Simulation summary

orthorhombic hafnium oxide (space group Pca21, #29), N atom occupying an O lattice site, on the O site with 4 Hf neighbours at a mean 2.18 Å, net spin 0 μB at charge +5 and 1 μB at charge +4, in a metastable form at charge +5; HISS (remark: it has rearranged away from the named sites; one charge is never the lowest (negative U); an unsure charge correction; a lower structure may be missing; such values missed their lab check); E_em for electron capture at q = +5 (vertical, if radiative) 4.85 eV; E_abs for hole photoemission to the valence band from q = +5 (vertical) 2.12 eV
alpha-alumina (space group R-3c, #167), C atom occupying an O lattice site paired with the O vacancy, net spin 0 μB at charge +2 and 1 μB at charge +1, in a metastable form at charge +1; DD-r2SCAN (remark: it has rearranged away from the named sites; a lower electronic state was found; such values missed their lab check); E_em for electron capture at q = +2 (vertical, if radiative) 2.60 eV; vertical defect-to-conduction-band transition energy, initial charge +1 8.18 eV; vertical PL energy, valence band hole captured by the defect at q = +1 1.97 eV; E_abs for hole photoemission to the valence band from q = +2 (vertical) 7.55 eV
4H-SiC (space group P63mc), Ge on Si's site next to a vacancy of C, on the hexagonal site of Si and the quasi-cubic site of C, net spin 1 μB at charge +1 and 0 μB at charge 0; HSE06 (remark: such energies were too low in their lab check); E_em for electron capture at q = +1 (vertical, if radiative) 0.78 eV; vertical defect-to-conduction-band transition energy, initial charge 0 2.10 eV; vertical PL energy, valence band hole captured by the defect at q = 0 1.04 eV; E_abs for hole photoemission to the valence band from q = +1 (vertical) 2.36 eV
HZO (space group Pc, #7), La atom occupying a Hf lattice site, net spin 1 μB at charge 0 and 0 μB at charge -1; DD-r2SCAN (remark: the same atoms are lower as another defect; such values missed their lab check); E_em for electron capture at q = 0 (vertical, if radiative) 3.78 eV
zinc-blende SiGe (space group F-43m, #216), Sb atom occupying a Si lattice site paired with the Si vacancy, an ordered alloy, net spin 0 μB at charge +1 and 1 μB at charge 0; DD-r2SCAN (remark: the same atoms are lower as another defect; the spin is unsure; such values missed their lab check); E_em for electron capture at q = +1 (vertical, if radiative) 0.78 eV; vertical defect-to-conduction-band transition energy, initial charge 0 0.97 eV; vertical PL energy, valence band hole captured by the defect at q = 0 0.13 eV; E_abs for hole photoemission to the valence band from q = +1 (vertical) 0.32 eV
alpha-quartz SiO2 (space group P3221), Zr on Si's site next to interstitial H, net spin 1 μB at charge 0 and 0 μB at charge -1, in a metastable form at charge 0; r2SCAN (remark: one charge is never the lowest (negative U); such energies were too low in their lab check); E_em for electron capture at q = 0 (vertical, if radiative) 0.62 eV; vertical defect-to-conduction-band transition energy, initial charge -1 5.39 eV; vertical PL energy, valence band hole captured by the defect at q = -1 1.22 eV; E_abs for hole photoemission to the valence band from q = 0 (vertical) 5.99 eV
baddeleyite (zirconia), Au atom occupying a Zr lattice site, net spin 0 μB at charge -1 and 1 μB at charge -2; HSE06 (remark: the host also self-traps holes; such energies were too low in their lab check); vertical PL energy, valence band hole captured by the defect at q = -2 1.99 eV; E_abs for hole photoemission to the valence band from q = -1 (vertical) 4.65 eV
wurtzite AlN (space group P63mc), Hf on Al's site, net spin 0 μB at charge +1 and 1 μB at charge 0; HISS (remark: such values missed their lab check); E_em for electron capture at q = +1 (vertical, if radiative) 0.30 eV; vertical defect-to-conduction-band transition energy, initial charge 0 2.31 eV; vertical PL energy, valence band hole captured by the defect at q = 0 4.31 eV; E_abs for hole photoemission to the valence band from q = +1 (vertical) 6.31 eV
hexagonal lanthanum oxide, N atom occupying an O lattice site, net spin 1 μB at charge 0 and 0 μB at charge -1; HISS (remark: the host also self-traps holes; such values missed their lab check); vertical PL energy, valence band hole captured by the defect at q = -1 2.11 eV; E_abs for hole photoemission to the valence band from q = 0 (vertical) 3.95 eV
wurtzite gallium nitride (space group P63mc, #186), Li atom occupying a Ga lattice site paired with an O atom occupying a N lattice site, net spin 2 μB at charge +1 and 1 μB at charge 0; DD-r2SCAN (remark: such values missed their lab check); E_em for electron capture at q = +1 (vertical, if radiative) 2.51 eV; E_abs for hole photoemission to the valence band from q = +1 (vertical) 1.18 eV
beta-silicon nitride, Hf atom occupying a Si lattice site paired with a Mg atom occupying a Si lattice site, net spin 1 μB at charge -1 and 0 μB at charge -2; r2SCAN (remark: such energies were too low in their lab check); E_em for electron capture at q = -1 (vertical, if radiative) 3.22 eV; E_abs for hole photoemission to the valence band from q = -1 (vertical) 1.77 eV
cubic yttrium oxide, Sb atom occupying an Y lattice site, on the Y site with 6 O neighbours at a mean 2.28 Å, net spin 1 μB at charge -1 and 0 μB at charge -2; DD-r2SCAN (remark: one charge is never the lowest (negative U); such values missed their lab check); E_em for electron capture at q = -1 (vertical, if radiative) 0.67 eV; vertical defect-to-conduction-band transition energy, initial charge -2 2.96 eV
β-gallium oxide, N atom occupying an O lattice site paired with the Ga vacancy, on the Ga site with 4 O neighbours at a mean 1.84 Å and the O site with 3 Ga neighbours at a mean 1.91 Å, net spin 1 μB at charge +3 and 0 μB at charge +2, in a metastable form at charge +2; DD-r2SCAN (remark: one charge is never the lowest (negative U); the same atoms are lower as another defect; it has rearranged away from the named sites; such values missed their lab check); E_em for electron capture at q = +3 (vertical, if radiative) 0.81 eV; vertical defect-to-conduction-band transition energy, initial charge +2 4.94 eV
c-silicon, substitutional Au paired with a Cr interstitial defect, net spin 2 μB at charge +1 and 3 μB at charge 0; HSE06 (remark: may be a broken-symmetry spin state; such energies were too low in their lab check); E_em for electron capture at q = +1 (vertical, if radiative) 0.82 eV; vertical defect-to-conduction-band transition energy, initial charge 0 0.98 eV; vertical PL energy, valence band hole captured by the defect at q = 0 0.16 eV; E_abs for hole photoemission to the valence band from q = +1 (vertical) 0.32 eV
anatase TiO2 (space group I41/amd), vanadium (V, which isn't a vacancy) on Ti's site, net spin 1 μB at charge 0 and 2 μB at charge -1; HISS (remark: such values missed their lab check); E_em for electron capture at q = 0 (vertical, if radiative) 0.12 eV; vertical defect-to-conduction-band transition energy, initial charge -1 2.40 eV
diamond (carbon), substitutional Re, net spin 2 μB at charge +1 and 1 μB at charge 0; HISS (remark: such values missed their lab check); E_em for electron capture at q = +1 (vertical, if radiative) 4.06 eV; vertical defect-to-conduction-band transition energy, initial charge 0 4.13 eV; vertical PL energy, valence band hole captured by the defect at q = 0 1.89 eV; E_abs for hole photoemission to the valence band from q = +1 (vertical) 1.96 eV
cubic gallium arsenide, Si atom occupying an As lattice site paired with the Ga vacancy, net spin 1 μB at charge -1 and 0 μB at charge -2; DD-r2SCAN (remark: one charge is never the lowest (negative U); such values missed their lab check); E_em for electron capture at q = -1 (vertical, if radiative) 0.77 eV; vertical defect-to-conduction-band transition energy, initial charge -2 0.97 eV; vertical PL energy, valence band hole captured by the defect at q = -2 0.38 eV; E_abs for hole photoemission to the valence band from q = -1 (vertical) 0.58 eV
zinc-blende GaP (space group F-43m), Re on Ga's site, net spin 1 μB at charge +1 and 0 μB at charge 0; HSE06 (remark: such energies were too low in their lab check); E_em for electron capture at q = +1 (vertical, if radiative) 1.78 eV; vertical defect-to-conduction-band transition energy, initial charge 0 1.96 eV; vertical PL energy, valence band hole captured by the defect at q = 0 0.30 eV; E_abs for hole photoemission to the valence band from q = +1 (vertical) 0.48 eV
rock-salt magnesium oxide, N atom occupying an O lattice site, net spin 1 μB at charge +4 and 0 μB at charge +3; DD-r2SCAN (remark: it has rearranged away from the named sites; an unsure charge correction; such values missed their lab check); E_em for electron capture at q = +4 (vertical, if radiative) 5.55 eV; E_abs for hole photoemission to the valence band from q = +4 (vertical) 3.07 eV
monoclinic IGZO (space group P2/m, #10), Sn atom occupying a Ga lattice site paired with the Zn vacancy, with its cations ordered, net spin 1 μB at charge +2 and 0 μB at charge +1; DD-r2SCAN (remark: one charge is never the lowest (negative U); such values missed their lab check); E_em for electron capture at q = +2 (vertical, if radiative) 0.82 eV; vertical defect-to-conduction-band transition energy, initial charge +1 3.93 eV; vertical PL energy, valence band hole captured by the defect at q = +1 0.16 eV; E_abs for hole photoemission to the valence band from q = +2 (vertical) 3.26 eV
bixbyite indium oxide, C atom occupying an O lattice site paired with a H interstitial defect, net spin 0 μB at charge +3 and 1 μB at charge +2, in a metastable form at charge +3; HISS (remark: it has rearranged away from the named sites; one charge is never the lowest (negative U); such values missed their lab check); E_em for electron capture at q = +3 (vertical, if radiative) 0.29 eV; vertical defect-to-conduction-band transition energy, initial charge +2 3.10 eV
tetragonal hafnium silicate (space group I41/amd, #141), Sc atom occupying a Hf lattice site, net spin 2 μB at charge +1 and 1 μB at charge 0; HISS (remark: the same atoms are lower as another defect; such values missed their lab check); E_em for electron capture at q = +1 (vertical, if radiative) 6.00 eV; E_abs for hole photoemission to the valence band from q = +1 (vertical) 2.21 eV